First-principles data

## RhF6(cr), molecular crystal, space group Pnma, 4 formula units per primitive cell, hypothetical packing copied from the Ir analogue
rev-vdW-DF2 results
remark: this method missed its lab check on differences between like compounds; melting and decomposition are ignored; this functional's sublimation energies depend on the pseudopotentials
log10 of the vapor pressure in Pa at -150 °C: -1.7
log10 of the vapor pressure in Pa at -100 °C: 2.6
log10 of the vapor pressure in Pa at -50 °C: 4.9
log10 of the vapor pressure in Pa at 25 °C: 6.9
temperature at which the vapour pressure of the solid reaches 1 Torr: 166 K

## solid W(C3H6N2)(CO)5 (C3H6N2 has SMILES [C-]1=[NH+]CCN1), molecular crystal, sp. gr. P-1, Z(primitive) = 2
PBE0-D4//rev-vdW-DF2 results
remark: the same calculation in rev-vdW-DF2 missed its lab check on differences between like compounds; melting and decomposition are ignored; this method overstates metal-organics' vapor pressures, on average over tenfold; a very soft mode may overstate the entropy and pressure
log10 of the vapor pressure in Pa at 25 °C: -2.4
log10 of the vapor pressure in Pa at 75 °C: 0.5
log10 of the vapor pressure in Pa at 125 °C: 2.6
log10 of the vapor pressure in Pa at 175 °C: 4.2
temperature at which the vapour pressure of the solid reaches 1 Torr: 387 K

## solid Zn(C11H25NPSe)2 (C11H25NPSe has SMILES CC(C)N=P([Se-])(C(C)(C)C)C(C)(C)C), molecular crystal, space group P21
r²SCAN-D4//rev-vdW-DF2 results
remark: the same calculation in rev-vdW-DF2 missed its lab check on differences between like compounds; melting and decomposition are ignored; this method overstates metal-organics' vapor pressures, on average over tenfold
log10 of the vapor pressure in Pa at 25 °C: -5.6
log10 of the vapor pressure in Pa at 200 °C: 2.7
log10 of the vapor pressure in Pa at 250 °C: 4.1
log10 of the vapor pressure in Pa at 300 °C: 5.2
temperature at which the vapour pressure of the solid reaches 1 Torr: 454 K

## solid C8H18Cl4Si2 (SMILES CC(C)(C)[Si](Cl)(Cl)[Si](Cl)(Cl)C(C)(C)C), molecular solid, space group: P-1, formula units per primitive cell: 1
PBE0-D4//rev-vdW-DF2 results
remark: the same calculation in rev-vdW-DF2 missed its lab check on differences between like compounds; melting and decomposition are ignored
log10 of the vapor pressure in Pa at 25 °C: 2.0
log10 of the vapor pressure in Pa at 50 °C: 3.1
log10 of the vapor pressure in Pa at 100 °C: 4.8
log10 of the vapor pressure in Pa at 150 °C: 6.1
temperature at which the vapour pressure of the solid reaches 1 Torr: 300 K

## solid Ni(C4H7N2O2)2 (C4H7N2O2 has SMILES CC(=N[O-])C(C)=NO), molecular crystal, space group C2/c
r²SCAN+rVV10//rev-vdW-DF2 results
remark: the same calculation in rev-vdW-DF2 missed its lab check on differences between like compounds; melting and decomposition are ignored; the crystal has an imaginary mode
log10 of the vapor pressure in Pa at 25 °C: -12.1
log10 of the vapor pressure in Pa at 200 °C: -1.6
log10 of the vapor pressure in Pa at 250 °C: 0.1
log10 of the vapor pressure in Pa at 300 °C: 1.5
temperature at which the vapour pressure of the solid reaches 1 Torr: 601 K

## solid Sc(C5H5)3, molecular crystal, space group P212121, 4 formula units per primitive cell, hypothetical packing copied from the Yb analogue
rev-vdW-DF2 results
remark: this method missed its lab check on differences between like compounds; melting and decomposition are ignored; this method overstates metal-organics' vapor pressures, on average over tenfold; this functional's sublimation energies depend on the pseudopotentials
log10 of the vapor pressure in Pa at 25 °C: -4.2
log10 of the vapor pressure in Pa at 125 °C: 0.7
log10 of the vapor pressure in Pa at 175 °C: 2.4
log10 of the vapor pressure in Pa at 225 °C: 3.6
temperature at which the vapour pressure of the solid reaches 1 Torr: 440 K

## solid C10H32Si6 (SMILES C[SiH]1[Si](C)(C)[Si](C)(C)[SiH](C)[Si](C)(C)[Si]1(C)C), molecular crystal, sp. gr. P21/c, Z(primitive) = 2
r²SCAN+rVV10//rev-vdW-DF2 results
remark: the same calculation in rev-vdW-DF2 missed its lab check on differences between like compounds; melting and decomposition are ignored
log10 of the vapor pressure in Pa at 25 °C: -0.7
log10 of the vapor pressure in Pa at 50 °C: 0.7
log10 of the vapor pressure in Pa at 100 °C: 2.9
log10 of the vapor pressure in Pa at 150 °C: 4.5
temperature at which the vapour pressure of the solid reaches 1 Torr: 355 K

## solid Ni(C14H23)2 (C14H23 has SMILES CC(C)c1cc(C(C)C)c(C(C)C)[cH-]1), molecular solid, space group: P-1, formula units per primitive cell: 1
PBE0-D4//rev-vdW-DF2 results
remark: the same calculation in rev-vdW-DF2 missed its lab check on differences between like compounds; melting and decomposition are ignored; this method overstates metal-organics' vapor pressures, on average over tenfold
log10 of the vapor pressure in Pa at 25 °C: -2.1
log10 of the vapor pressure in Pa at 175 °C: 4.5
log10 of the vapor pressure in Pa at 225 °C: 5.8
log10 of the vapor pressure in Pa at 275 °C: 6.9
temperature at which the vapour pressure of the solid reaches 1 Torr: 378 K

## solid Ti(C5H5)(NMe2)2Cl, molecular crystal, sp. gr. P21/c, Z(primitive) = 4
rev-vdW-DF2 results
remark: this method missed its lab check on differences between like compounds; melting and decomposition are ignored; this method overstates metal-organics' vapor pressures, on average over tenfold; this functional's sublimation energies depend on the pseudopotentials
log10 of the vapor pressure in Pa at 25 °C: -0.6
log10 of the vapor pressure in Pa at 75 °C: 1.8
log10 of the vapor pressure in Pa at 125 °C: 3.5
temperature at which the vapour pressure of the solid reaches 1 Torr: 357 K

## solid Cu(C7H11N2)2 (C7H11N2 has SMILES CC([NH-])=CC1=NCCC1), molecular crystal, sp. gr. P-1, Z(primitive) = 2
rev-vdW-DF2 results
remark: this method missed its lab check on differences between like compounds; melting and decomposition are ignored; this method overstates metal-organics' vapor pressures, on average over tenfold; this functional's sublimation energies depend on the pseudopotentials
log10 of the vapor pressure in Pa at 25 °C: -5.9
log10 of the vapor pressure in Pa at 125 °C: 0.2
log10 of the vapor pressure in Pa at 175 °C: 2.2
log10 of the vapor pressure in Pa at 225 °C: 3.8
temperature at which the vapour pressure of the solid reaches 1 Torr: 447 K

## solid Ru(C6H8)(C6H6) (C6H8 has SMILES C1=CCCC=C1), molecular crystal, space group P212121, 4 formula units per primitive cell
rev-vdW-DF2 results
remark: this method missed its lab check on differences between like compounds; melting and decomposition are ignored; this method overstates metal-organics' vapor pressures, on average over tenfold; a very soft mode may overstate the entropy and pressure; this functional's sublimation energies depend on the pseudopotentials
log10 of the vapor pressure in Pa at 25 °C: -0.8
log10 of the vapor pressure in Pa at 50 °C: 0.5
log10 of the vapor pressure in Pa at 100 °C: 2.5
log10 of the vapor pressure in Pa at 150 °C: 4.1
temperature at which the vapour pressure of the solid reaches 1 Torr: 362 K

## solid C3H9B3Cl3N3 (SMILES CN1B(Cl)N(C)B(Cl)N(C)B1Cl), molecular crystal, sp. gr. P-1, Z(primitive) = 4
r²SCAN-D4//rev-vdW-DF2 results
remark: the same calculation in rev-vdW-DF2 missed its lab check on differences between like compounds; melting and decomposition are ignored
log10 of the vapor pressure in Pa at 25 °C: 0.7
log10 of the vapor pressure in Pa at 50 °C: 1.9
log10 of the vapor pressure in Pa at 100 °C: 3.7
log10 of the vapor pressure in Pa at 150 °C: 5.1
temperature at which the vapour pressure of the solid reaches 1 Torr: 329 K

## Zr(NO3)4(cr), molecular solid in P21/c, primitive cell of 4 formula units, assumed to pack like the corresponding titanium compound
rev-vdW-DF2 results
remark: this method missed its lab check on differences between like compounds; melting and decomposition are ignored; this functional's sublimation energies depend on the pseudopotentials
log10 of the vapor pressure in Pa at -25 °C: -0.3
log10 of the vapor pressure in Pa at 25 °C: 2.5
log10 of the vapor pressure in Pa at 75 °C: 4.4
temperature at which the vapour pressure of the solid reaches 1 Torr: 291 K

## solid Ti(C15H28N3)(NMe2)3 (C15H28N3 has SMILES CN(C)C(=NC1CCCCC1)[N-]C1CCCCC1), molecular crystal, space group P21/c, 4 formula units per primitive cell
rev-vdW-DF2 results
remark: this method missed its lab check on differences between like compounds; melting and decomposition are ignored; this method overstates metal-organics' vapor pressures, on average over tenfold; this functional's sublimation energies depend on the pseudopotentials
log10 of the vapor pressure in Pa at 25 °C: -5.5
log10 of the vapor pressure in Pa at 100 °C: -0.6
log10 of the vapor pressure in Pa at 150 °C: 1.7
log10 of the vapor pressure in Pa at 200 °C: 3.5
temperature at which the vapour pressure of the solid reaches 1 Torr: 433 K

## solid Zn2(C5Me5)2, molecular crystal, sp. gr. P-1, Z(primitive) = 2
rev-vdW-DF2 results
remark: this method missed its lab check on differences between like compounds; melting and decomposition are ignored; this method overstates metal-organics' vapor pressures, on average over tenfold; a very soft mode may overstate the entropy and pressure; this functional's sublimation energies depend on the pseudopotentials
log10 of the vapor pressure in Pa at 25 °C: -4.8
log10 of the vapor pressure in Pa at 100 °C: -0.2
log10 of the vapor pressure in Pa at 150 °C: 2.0
log10 of the vapor pressure in Pa at 200 °C: 3.7
temperature at which the vapour pressure of the solid reaches 1 Torr: 427 K

## solid Ga(CH5N)H3 (SMILES of CH5N: CN), molecular crystal, sp. gr. C2/c, Z(primitive) = 4
r²SCAN+rVV10//rev-vdW-DF2 results
remark: the same calculation in rev-vdW-DF2 missed its lab check on differences between like compounds; melting and decomposition are ignored
log10 of the vapor pressure in Pa at 0 °C: -0.1
log10 of the vapor pressure in Pa at 25 °C: 1.2
log10 of the vapor pressure in Pa at 50 °C: 2.2
log10 of the vapor pressure in Pa at 100 °C: 3.8
temperature at which the vapour pressure of the solid reaches 1 Torr: 321 K

## solid Cd2(S2CNEt2)4, molecular crystal, sp. gr. P21/c, Z(primitive) = 2
r²SCAN+rVV10//rev-vdW-DF2 results
remark: the same calculation in rev-vdW-DF2 missed its lab check on differences between like compounds; melting and decomposition are ignored
log10 of the vapor pressure in Pa at 25 °C: -11.5
log10 of the vapor pressure in Pa at 200 °C: -0.5
log10 of the vapor pressure in Pa at 250 °C: 1.3
log10 of the vapor pressure in Pa at 300 °C: 2.7
temperature at which the vapour pressure of the solid reaches 1 Torr: 551 K

## BeCl2(cr), chain structure, space group Ibam, 2 formula units per primitive cell
r²SCAN-D4//rev-vdW-DF2 results
remark: the same calculation in rev-vdW-DF2 missed its lab check on differences between like compounds; melting and decomposition are ignored
log10 of the vapor pressure in Pa at 25 °C: -8.2
log10 of the vapor pressure in Pa at 250 °C: 1.4
log10 of the vapor pressure in Pa at 300 °C: 2.6
log10 of the vapor pressure in Pa at 350 °C: 3.6
temperature at which the vapour pressure of the solid reaches 1 Torr: 552 K

## solid C3H9B (SMILES CB(C)C), molecular crystal, space group C2/c, 4 formula units per primitive cell
r²SCAN+rVV10//rev-vdW-DF2 results
remark: the same calculation in rev-vdW-DF2 missed its lab check on differences between like compounds; melting and decomposition are ignored; the volume may be wrong, to judge by measurements
log10 of the vapor pressure in Pa at -175 °C: -4.4
log10 of the vapor pressure in Pa at -125 °C: 1.8
log10 of the vapor pressure in Pa at -75 °C: 4.7
log10 of the vapor pressure in Pa at 25 °C: 7.6
temperature at which the vapour pressure of the solid reaches 1 Torr: 153 K

## solid Ru(tfac)2(CO)2, molecular crystal, space group P-1, 2 formula units per primitive cell, an ordered model of a disordered crystal
r²SCAN-D4//rev-vdW-DF2 results
remark: the same calculation in rev-vdW-DF2 missed its lab check on differences between like compounds; melting and decomposition are ignored; this method overstates metal-organics' vapor pressures, on average over tenfold
log10 of the vapor pressure in Pa at 0 °C: -1.1
log10 of the vapor pressure in Pa at 25 °C: 0.5
log10 of the vapor pressure in Pa at 50 °C: 1.8
log10 of the vapor pressure in Pa at 100 °C: 3.9
temperature at which the vapour pressure of the solid reaches 1 Torr: 330 K

## CdCl2(cr), layered structure, space group R-3m, 1 formula unit per primitive cell
r²SCAN+rVV10//rev-vdW-DF2 results
remark: the same calculation in rev-vdW-DF2 missed its lab check on differences between like compounds; melting and decomposition are ignored
log10 of the vapor pressure in Pa at 25 °C: -19.8
log10 of the vapor pressure in Pa at 400 °C: -1.2
log10 of the vapor pressure in Pa at 450 °C: -0.2
log10 of the vapor pressure in Pa at 500 °C: 0.6
temperature at which the vapour pressure of the solid reaches 1 Torr: 878 K

## solid Rh(C5Me5)(cod), molecular crystal, space group P21/c, 4 formula units per primitive cell, hypothetical packing copied from the Co analogue
PBE0-D4//rev-vdW-DF2 results
remark: the same calculation in rev-vdW-DF2 missed its lab check on differences between like compounds; melting and decomposition are ignored; this method overstates metal-organics' vapor pressures, on average over tenfold; a very soft mode may overstate the entropy and pressure
log10 of the vapor pressure in Pa at 25 °C: 0.4
log10 of the vapor pressure in Pa at 75 °C: 2.7
log10 of the vapor pressure in Pa at 125 °C: 4.4
log10 of the vapor pressure in Pa at 175 °C: 5.7
temperature at which the vapour pressure of the solid reaches 1 Torr: 335 K

## solid Bi(Me)3, molecular crystal, space group P-1, 2 formula units per primitive cell
r²SCAN-D4//rev-vdW-DF2 results
remark: the same calculation in rev-vdW-DF2 missed its lab check on differences between like compounds; melting and decomposition are ignored; this method overstates metal-organics' vapor pressures, on average over tenfold
log10 of the vapor pressure in Pa at -125 °C: -1.8
log10 of the vapor pressure in Pa at -75 °C: 2.2
log10 of the vapor pressure in Pa at -25 °C: 4.5
log10 of the vapor pressure in Pa at 25 °C: 6.0
temperature at which the vapour pressure of the solid reaches 1 Torr: 197 K

## solid Cu2(C9H19N2O)2 (C9H19N2O has SMILES CCOC(=NC(C)C)[N-]C(C)C), molecular crystal, space group P21/c, 2 formula units per primitive cell
r²SCAN+rVV10//rev-vdW-DF2 results
remark: the same calculation in rev-vdW-DF2 missed its lab check on differences between like compounds; melting and decomposition are ignored; a very soft mode may overstate the entropy and pressure
log10 of the vapor pressure in Pa at 25 °C: -6.9
log10 of the vapor pressure in Pa at 100 °C: -1.4
log10 of the vapor pressure in Pa at 150 °C: 1.2
log10 of the vapor pressure in Pa at 200 °C: 3.2
temperature at which the vapour pressure of the solid reaches 1 Torr: 445 K

## solid W(C4H6)3 (C4H6 has SMILES C=CC=C), hypothetical molecular crystal isostructural with the Mo analogue, space group P63/m, 2 f.u. per primitive cell, ordered approximation to a disordered crystal
rev-vdW-DF2 results
remark: this method missed its lab check on differences between like compounds; melting and decomposition are ignored; this method overstates metal-organics' vapor pressures, on average over tenfold; this functional's sublimation energies depend on the pseudopotentials
log10 of the vapor pressure in Pa at 25 °C: -1.5
log10 of the vapor pressure in Pa at 75 °C: 0.8
log10 of the vapor pressure in Pa at 125 °C: 2.5
log10 of the vapor pressure in Pa at 175 °C: 3.8
temperature at which the vapour pressure of the solid reaches 1 Torr: 387 K

## PbBr2(cr), chain structure, space group Pnma, 4 formula units per primitive cell
PBE0-D4//rev-vdW-DF2 results
remark: the same calculation in rev-vdW-DF2 missed its lab check on differences between like compounds; melting and decomposition are ignored; the crystal's vibrations may need more k-points
log10 of the vapor pressure in Pa at 25 °C: -18.2
log10 of the vapor pressure in Pa at 425 °C: 0.3
log10 of the vapor pressure in Pa at 475 °C: 1.2
log10 of the vapor pressure in Pa at 525 °C: 2.0
temperature at which the vapour pressure of the solid reaches 1 Torr: 809 K

## solid Hf2(NMe2)8, molecular crystal, sp. gr. C2/c, Z(primitive) = 2
rev-vdW-DF2 results
remark: this method missed its lab check on differences between like compounds; melting and decomposition are ignored; this method overstates metal-organics' vapor pressures, on average over tenfold; a very soft mode may overstate the entropy and pressure; this functional's sublimation energies depend on the pseudopotentials
log10 of the vapor pressure in Pa at -50 °C: -2.6
log10 of the vapor pressure in Pa at 0 °C: 1.7
log10 of the vapor pressure in Pa at 25 °C: 3.2
log10 of the vapor pressure in Pa at 50 °C: 4.6
temperature at which the vapour pressure of the solid reaches 1 Torr: 280 K

## solid Ga(PMe3)Cl3, molecular crystal, space group P21/m, 2 formula units per primitive cell, hypothetical packing copied from the Al analogue
r²SCAN+rVV10//rev-vdW-DF2 results
remark: the same calculation in rev-vdW-DF2 missed its lab check on differences between like compounds; melting and decomposition are ignored
log10 of the vapor pressure in Pa at 25 °C: -4.8
log10 of the vapor pressure in Pa at 125 °C: 0.3
log10 of the vapor pressure in Pa at 175 °C: 2.0
log10 of the vapor pressure in Pa at 225 °C: 3.4
temperature at which the vapour pressure of the solid reaches 1 Torr: 451 K

## solid Ga2(NHtBu)2Cl4, molecular crystal, sp. gr. P21/c, Z(primitive) = 2
PBE0-D4//rev-vdW-DF2 results
remark: the same calculation in rev-vdW-DF2 missed its lab check on differences between like compounds; melting and decomposition are ignored; this method overstates metal-organics' vapor pressures, on average over tenfold; a very soft mode may overstate the entropy and pressure
log10 of the vapor pressure in Pa at 25 °C: -2.9
log10 of the vapor pressure in Pa at 100 °C: 1.0
log10 of the vapor pressure in Pa at 150 °C: 2.9
log10 of the vapor pressure in Pa at 200 °C: 4.3
temperature at which the vapour pressure of the solid reaches 1 Torr: 401 K

## solid Ga2(mmp)2Cl4, molecular crystal, sp. gr. P21/c, Z(primitive) = 2
PBE0-D4//rev-vdW-DF2 results
remark: the same calculation in rev-vdW-DF2 missed its lab check on differences between like compounds; melting and decomposition are ignored; this method overstates metal-organics' vapor pressures, on average over tenfold
log10 of the vapor pressure in Pa at 25 °C: -4.9
log10 of the vapor pressure in Pa at 150 °C: 1.8
log10 of the vapor pressure in Pa at 200 °C: 3.4
log10 of the vapor pressure in Pa at 250 °C: 4.7
temperature at which the vapour pressure of the solid reaches 1 Torr: 433 K

## solid Ru(C5H4Me)(CO)2Cl, molecular crystal, sp. gr. P21/c, Z(primitive) = 4
r²SCAN-D4//rev-vdW-DF2 results
remark: the same calculation in rev-vdW-DF2 missed its lab check on differences between like compounds; melting and decomposition are ignored; this method overstates metal-organics' vapor pressures, on average over tenfold
log10 of the vapor pressure in Pa at 25 °C: -0.6
log10 of the vapor pressure in Pa at 50 °C: 0.7
log10 of the vapor pressure in Pa at 100 °C: 2.6
log10 of the vapor pressure in Pa at 150 °C: 4.1
temperature at which the vapour pressure of the solid reaches 1 Torr: 358 K

## solid Zr(C8H16NO)4 (C8H16NO has SMILES CC(C)N=C([O-])C(C)(C)C), molecular crystal, space group Cc, 2 formula units per primitive cell
PBE0-D4//rev-vdW-DF2 results
remark: the same calculation in rev-vdW-DF2 missed its lab check on differences between like compounds; melting and decomposition are ignored; this method overstates metal-organics' vapor pressures, on average over tenfold
log10 of the vapor pressure in Pa at 25 °C: -3.3
log10 of the vapor pressure in Pa at 200 °C: 4.7
log10 of the vapor pressure in Pa at 250 °C: 5.9
log10 of the vapor pressure in Pa at 300 °C: 7.0
temperature at which the vapour pressure of the solid reaches 1 Torr: 399 K